EAM (force field) gives the (100) surface of Ta8Pt in I4/mmm (14.4 Å film) an E_surf of 2.48 J/m^2.